Computed values

| formula | theory | remark | conduction offset (film less substrate) [eV] | observed |
|---|---|---|---|---|
| cubic AlP(110) on tetragonal CuGaSe₂(110) | r2SCAN+rVV10 with HSE06 band edges | this method missed its lab check | 0.16 | - |
| F-43m GaAs(110) on F-43m ZnSe(110) | HSE06 hybrid DFT | this method missed its lab check | 0.01 | the interface of ZnSe with GaAs: conduction band offset 0.26 eV (in size, (001) face, ZnSe on GaAs(001), Zn-rich interface, photoemission) |
| cubic ZnSe(110) on cubic GaP(110) | r2SCAN+rVV10 with HSE06 band edges | this method missed its lab check | -0.35 | - |